First-principles data

crystal	space group	system	functional	remark	result
HfZrTi2O8	P2, monoclinic	-	DFT-PBE	-	formation energy -3.27 eV/atom
2H-tungsten(IV) sulfide	P63/mmc, hexagonal	neutral point defect V_S, 24 atoms/cell	r2SCAN+D3(BJ)	-	mean outward shift of the defect site's first shell of neighbours -0.042 Å; largest shift of a host atom 0.049 Å
LiRh2As	Fm-3m, cubic	(110) slab, d_slab = 6.2 Å	r2SCAN+rVV10	doubtful: it includes the strain energy of another functional's geometry	surface energy 1.35 J/m2
indium monoantimonide (InSb)	-	thin film exposing the (110) face, t ≈ 12 Å, outermost Sb atoms replaced with Bi	HSE06@PBE	-	calculated band gap 0.96 eV